DFT results

Q: What does r2SCAN+rVV10 give for the reaction AlCH3(g) + H* → AlH(CH3)* (insertion in a surface bond) at a surface Ga atom on H/GaN(0001) (H on three top atoms in four, 1.05 nm² cell)?
A: The Al-Ga bond length of the newly formed bond in the product is 2.47 angstrom and the Al-H bond length of the newly formed bond in the product is 1.58 angstrom.